First-principles data

When Hf2V3Ge [P63/mmc] is calculated with PBE, the energy of formation is -0.3 eV/atom.

When Ba2Sn2Se3Te3 [Cm] is calculated with PBE, the energy of formation is -0.9 eV/atom.

We ran r2SCAN on TiWO5 [Amm2] (remark: doubtful: it includes the strain energy of another functional's geometry) and found that its energy of formation is -2.6 eV/atom.

When Pb₃C₂Ge [#156] is calculated with PBE, the energy of formation is 1.2 eV/atom.

We ran PET-OMAD-S (machine-learned potential) on RbN₂ [#139] and found that its energy of formation is -0.2 eV/atom.

We ran PET-OMat-S (machine-learned potential) on CsLi₂CuS₂ [#187] and found that its energy of formation is -0.1 eV/atom.

We ran rVV10 on TaSiGe₂ [#115] and found that its energy of formation is 0.7 eV/atom.

When Sr₂SnHfO₆ [#123] is calculated with PBE, the energy of formation is -2.8 eV/atom.

As measured, HfN (Fm-3m) has a formation enthalpy of -369.3 kJ/mol, or -1.914 eV/atom (298 K). When HfN [P63/mmc] is calculated with PBEsol, the energy of formation is -1.9 eV/atom.

We ran r2SCAN on SrAl₂HfO₆ [#123] and found that its energy of formation is -3.3 eV/atom.

We ran WC on ScTaO₄ [#119] and found that its energy of formation is -3.2 eV/atom.

When HfNbC₂ [#166] is calculated with MACE-MPA-0 (machine-learned potential), the energy of formation is -0.8 eV/atom.